First-principles data

## amorphous Si3N4 with 4.3 NH2 and 4.3 NH per nm², reaction Mo(CO)6 → MoC6O6(NH2)* (in which the surface's Si-N bond parts, with what it took from the surface in brackets) at a full inhibitor layer of HCOOH (bound by HCOOH + NH2* → CHO2* + NH3; 4.3 per nm²), 1.16 nm² cell
r²SCAN+rVV10 results
remark: one patch of a glass that a learned potential made; the slab has a lower form
Bader charge of the reacting Si atom at the transition state: 3.17 e
Bader charge of the reacting N atom at the transition state: -1.67 e
Bader charge of the reacting C atom at the transition state: 0.92 e
Bader charge of the reacting O atom at the transition state: -1.30 e

## gaseous SiH2(NEt2), name: (diethylamido)dihydridosilicon
ωB97M-V//ωB97X-D3(BJ) results
change in the cation's energy on relaxing from the neutral's geometry: -0.86 eV
change in the anion's energy on relaxing from the neutral's geometry: -0.71 eV

## rearranged model of OH-containing a-Al₂O₃ with HCl adsorbed at an areal density of 0.9 nm⁻², periodic surface cell, 1.11 nm² in area
r²SCAN+rVV10 results
remark: a rebuilt layer, which a real surface needn't reach; from a provisional projection; one patch of a glass that a learned potential made
mean Cl-Al ICOHP (added Cl bonded to 1 Al): -6.68 eV
mean Cl-Al bond order ICOBI (added Cl bonded to 1 Al): 0.75

## antipolar orthorhombic (Pbca) ZrO2 with Y on 6.25% of the cation sites and Nb on 6.25% of the cation sites, clamped to the polar phase's (001) plane at 0% biaxial strain, in its own lowest orientation, one quasi-random Zr28Y2Nb2O64 cell
r²SCAN+rVV10 results
effective coordination number of Y: 6.9
mean bond length of Y: 2.265 Å
effective coordination number of Zr: 6.8
mean bond length of Zr: 2.149 Å
effective coordination number of Nb: 6.7
mean bond length of Nb: 2.053 Å

## Co/Si-terminated CoSi₂(110) with adsorbed CH₃NH
RPBE//rev-vdW-DF2 results
remark: the same calculation in rev-vdW-DF2 missed its lab check
formation energy (against CH4(g), NH3(g) and H2(g)): 0.53 eV

## gaseous POF⁻, doublet, anion of: fluorooxophosphorus
ωB97X-D3(BJ) results
Hirshfeld charge on the P atom: -0.20 e
Hirshfeld charge on the O atom: -0.52 e
Hirshfeld charge on the F atom: -0.28 e
Hirshfeld spin population on the P atom: 0.73
Hirshfeld spin population on the O atom: 0.22
Hirshfeld spin population on the F atom: 0.06

## amorphous InGaZnO4 of low density (5.24 g/cm³), Zn atom (bonded to 4 O; 3.49 Å from the defect) at interstitial H (charge +1; as a hydroxyl; nearest metals Ga at 2.4 Å, Zn at 2.5 Å, Ga at 2.7 Å, Ga at 3.4 Å and Zn at 3.5 Å)
r²SCAN results
remark: such values missed their lab check; a learned potential made the glass
quadrupole coupling C_Q of ⁶⁷Zn: -27.3 MHz
field-gradient asymmetry η: 0.36

## SiCl₂I(ads) → SiCl₂(ads) + I(ads) on Si-terminated NbSi₂(10-12)
optB88-vdW//rev-vdW-DF2 results
remark: the same calculation in rev-vdW-DF2 missed its lab check
activation barrier from the adsorbed reactant: 0.08 eV

## (101)-oriented alpha-cristobalite SiO₂ with 4.9 Q3 Si-OH surface sites per nm², band of the O-H stretch of weakly hydrogen-bonded OH bonded to Si (the higher in wavenumber of 2 such; 2 modes per cell) at the reacting site after the step O-H* + HfCl4 → O-HfCl3* + HCl, computational cell 1.6 nm² in area
rev-vdW-DF2 results
remark: such values missed their lab check in r2SCAN+rVV10; the product may have lower forms
harmonic wavenumber (intensity-weighted mean): 3644 cm-1

## ScPtSi in Pnma, r2SCAN structure, axes b < a < c
LAK + Boltzmann transport with a constant mean free path results
remark: not checked against measurements
transverse orbital magnetoresistance Δρ/ρ (averaged over three axes, with field times mean free path at 100 T nm): 1.7 %
transverse orbital magnetoresistance Δρ/ρ (averaged over three axes, with field times mean free path at 1000 T nm): 37 %
longitudinal orbital magnetoresistance Δρ/ρ (averaged over three axes, with field times mean free path at 100 T nm): 1.0 %
longitudinal orbital magnetoresistance Δρ/ρ (averaged over three axes, with field times mean free path at 1000 T nm): 19 %

## near-interfacial V_O in an amorphous SiO₂/InGaZnO₄ bilayer, both layers amorphous, 0.3 Å into the amorphous SiO2 from interface 1, total charge 0, reaction: the O vacancy + H2 → 2 H on its cations
r²SCAN+rVV10 results
remark: one path at one site in one model; may include a change elsewhere in the stack; not checked against measurements
forward barrier: 1.34 eV
reverse barrier: 2.21 eV
reaction energy (final less initial state): -0.87 eV

## amorphous In-Zn-O with In:Zn = 5:1, O atom (bonded to 2 In and 2 Zn; 3.81 Å from the defect) at interstitial H (charge -1; as H on metal; nearest metals In at 1.9 Å, In at 1.9 Å, Zn at 2.8 Å, Zn at 2.9 Å and In at 3.1 Å)
r²SCAN results
remark: not checked against measurements; a learned potential made the glass; usually not the lowest form at this charge; includes a lasting rearrangement of the glass; without the cell's charged background, about 0.2 eV higher per unit of positive charge; with the core hole its sign may differ
initial-state O 1s binding-energy shift (relative to its element's mean in the defect-free film): -0.01 eV
initial-state O 1s binding-energy shift (relative to the same atom without the defect): 0.11 eV

## polar orthorhombic (Pca21) ZrO₂ with Ce on 9.38% of the cation sites, stress-free, Zr₂₉Ce₃O₆₄ SQS supercell, one configuration
r²SCAN+rVV10 results
remark: not checked against measurements
mean optical permittivity: 5.24

## coincidence interface of Ir(111) with Ta-terminated WC-type TaN(0001), 16:13 lattice match, 13.9° rotation, strains of 2.7% and 2.7% in TaN
RPBE results
remark: not checked against measurements; an idealized interface
work of cleaving inside the Ir, leaving its interfacial layer attached: 3.00 J/m²

## cassiterite (tin(IV) oxide), interstitial Cl
r²SCAN results
distance from the Cl atom to its nearest neighbour, O (charge +3): 1.68 Å
distance from the Cl atom to its nearest neighbour, O (charge 0): 2.18 Å
distance from the Cl atom to its nearest neighbour, O (charge -1): 2.47 Å

## gaseous LaBr2(NH2), name: amidodibromolanthanum
ωB97X-D3(BJ) results
zero-point energy: 0.689 eV
lowest harmonic wavenumber: 16 cm-1
highest harmonic wavenumber: 3614 cm-1

## near-interfacial V_O in an amorphous Al₂O₃/InGaZnO₄ bilayer, both layers amorphous, at a depth of 0.2 Å in amorphous InGaZnO₄ from interface 1
HISS results
remark: one site in one model; the glass itself may hold the carrier; a lower structure may be missing; the same calculation in HSE06 missed its lab check
transition level above valence band of amorphous InGaZnO4 (+2/0): 3.33 eV

## titanium disilicide in Fddd, free-standing 0.64 nm thick (001) film, a shortest and c longest, 3 atomic planes, 5.1 ordered O adatoms per nm² on the top side, I ∥ [1-10] at 300 K
r²SCAN results
remark: not checked against measurements
ballistic conductance per width (Fermi level shifted by -0.2 eV): 1.93 G₀/nm
ballistic conductance per width (Fermi level shifted by -0.1 eV): 1.95 G₀/nm
ballistic conductance per width (Fermi level shifted by +0.1 eV): 2.97 G₀/nm
ballistic conductance per width (Fermi level shifted by +0.2 eV): 3.59 G₀/nm

## La2PI2 in P-3m1, r2SCAN structure
HSE06 results
remark: without dispersion, so weakly bound layers or chains may lie too far apart
ballistic conductance per area (across the (0001) plane): 0.0262 ×10¹⁵ S/m²
ballistic conductance per area (across the (10-10) plane): 0.249 ×10¹⁵ S/m²
ballistic conductance per area (across the (11-20) plane): 0.252 ×10¹⁵ S/m²
ballistic conductance per area (across the (10-11) plane): 0.236 ×10¹⁵ S/m²

## fully strained (unrelaxed in-plane) epitaxial Rh layer on Au(110)
PBEsol results
remark: the same calculation in r2SCAN+rVV10 missed its lab check on wetting; two layers have merged into one denser, buckled layer
energy per atom to add monolayer 3 from the unstrained bulk metal: 0.26 eV

## B2 ScRu in Pm-3m, cell and coordinates from the r²SCAN meta-GGA
HSE06 + Boltzmann transport with a constant mean free path results
remark: not checked against measurements
transverse orbital magnetoresistance Δρ/ρ (averaged over three axes, with field times mean free path at 100 T nm): 0.88 %
transverse orbital magnetoresistance Δρ/ρ (averaged over three axes, with field times mean free path at 1000 T nm): 19 %
longitudinal orbital magnetoresistance Δρ/ρ (averaged over three axes, with field times mean free path at 100 T nm): 0.14 %
longitudinal orbital magnetoresistance Δρ/ρ (averaged over three axes, with field times mean free path at 1000 T nm): 5.0 %

## MFM capacitor at 0 V (ferroelectric: tetragonal P4mm PbTiO₃ (001), both electrodes: Pt (001)), 25 cation planes thick, ending in TiO2, fcc Pt strained to fit the film, abrupt single-domain model
RPBE on r²SCAN+rVV10 geometries results
remark: the same calculation in HSE06 missed its lab check
electron barrier (interface that the polarization points away from): 0.74 eV
electron barrier (interface that the polarization points toward): 0.31 eV
hole barrier (interface that the polarization points away from): 1.03 eV
hole barrier (interface that the polarization points toward): 1.47 eV

## gaseous Ag(MeCp), name: (methylcyclopentadienyl)silver
binary-encounter-Bethe (BEB) theory on Hartree-Fock orbitals with an ωB97M-V threshold results
remark: not checked against measurements; Hartree-Fock's electronic state may differ from DFT's
electron-impact ionization rate coefficient (Maxwellian electrons, kT = 2 eV): 1.7e-15 m³/s
electron-impact ionization rate coefficient (Maxwellian electrons, kT = 3 eV): 8.5e-15 m³/s
electron-impact ionization rate coefficient (Maxwellian electrons, kT = 5 eV): 3.8e-14 m³/s
electron-impact ionization rate coefficient (Maxwellian electrons, kT = 10 eV): 1.6e-13 m³/s

## Si-N bond breaking in silicon nitride (modeled by the cluster Si(NH₂)₂(OH)-NHSiH₃) by H2O with assistance from 1,2-ethanediamine in aqueous solution, 3 additional explicit water molecules, 1 M etchant, associative mechanism
ωB97M-V/C-PCM//B3LYP-D4 results
remark: this method missed its lab check; the change with temperature is unreliable; ωB97M-V's Si-N barriers are far below those from measured etch rates
log10 of the Eyring rate per bond in s⁻¹ (80 °C, 1 mol/L of etchant): 0.4

## the gas-phase dissociative ionization e⁻ + Si(nPr)F2 → Si(nPr)F⁺ + F + 2 e⁻
PBE0-D3(BJ)//ωB97X-D3(BJ) results
remark: not checked against measurements
thermochemical threshold energy at 0 K: 13.29 eV

## interstitial O in amorphous In-Ga-Zn oxide (In:Ga:Zn = 1:1:2), at a site where it rests at charge 0 as a peroxide ion, with O bonded to Ga at 1.89 Å, Ga at 1.97 Å, and O bonded to Zn at 2.10 Å, In at 2.14 Å, Fermi level at the conduction band minimum, against ½O2
DD-PBE0 results
remark: a learned potential made the glass; not checked against measurements, and a related check on crystals missed; a single hole may be bound too weakly; one site in one model
formation energy (charge -1): -0.10 eV

## the product complex of the gas-phase ligand exchange RuCl2(CO)3 + BH3 → RuHCl(CO)3 + BH2Cl, singlet
ωB97X-D3(BJ) results
entropy at 298 K and 1 bar relative to the separated reactants: -160.2 J/(mol K)
Cl-B distance (additional bond between the two reactants): 1.95 Å
Cl-B Mayer bond order (additional bond between the two reactants): 0.75
total Hirshfeld charge on the first reactant's atoms: 0.22 e

## single N-for-O substitution in an amorphous oxide with cation composition In:Ga:Zn = 5:1:3, O site originally coordinated by Zn (2.10 Å) and three In (2.10, 2.12 and 2.33 Å)
r²SCAN results
remark: a learned potential made the glass; not checked against measurements, and a related check on crystals missed; the RPA puts such levels lower in energy; one site in one model
transition level below conduction band (+1/-1): 0.79 eV

## gaseous RhHF2, name: difluorohydridorhodium
ωB97M-V//ωB97X-D3(BJ) results
Rh 4d share of the extra electron's orbital in the relaxed anion: 77 %
F 2p share of the extra electron's orbital in the relaxed anion: 10 %
Rh 5s share of the extra electron's orbital in the relaxed anion: 10 %
root-mean-square radius of the extra electron's orbital in the relaxed anion: 1.2 Å

## dissociative attachment of a free electron to CH₃CF₃ (gas phase, products CH₃CF₂⁻ and F), parent molecule: 1,1,1-trifluoroethane
B2GP-PLYP-D3(BJ)//ωB97X-D3(BJ) results
remark: not checked against measurements
thermochemical threshold energy at 0 K: 4.72 eV

## detachment of one carbon atom from a C4* star to form CCC* and C* on Rh(211), star-C4: three bare carbon atoms around a fourth
optB88-vdW//rev-vdW-DF2 results
remark: not checked against measurements
reaction energy (each species adsorbed separately): -1.17 eV

## isolated neutral Cu–Ga atom pair, lowest-energy state found, with respect to the isolated atoms
scalar-relativistic r²SCAN results
remark: not checked against measurements
interaction energy (2 Å apart): -1.915 eV